When LaMnNbO6 in #149 is calculated with HSE06, the magnetic moment is 0.33 μB/atom.
We ran PBEsol on MoCr2Al in #225 and found that its elastic constant C12 is 143.1 GPa, its elastic constant C44 is 115.7 GPa, its largest spin moment on one atom is 1.630 μB, its Poisson's ratio (Hill average) is 0.282, its longitudinal speed of sound in a polycrystal is 6.848 km/s and its transverse speed of sound in a polycrystal is 3.774 km/s.